Zn2Ga3InO8 in R-3m | DFT (r2SCAN) | volume: 11 Å³/atom
trigonal GaNaSe2 in No. 164 | hybrid DFT (HSE06) | volume: 22 Å³/atom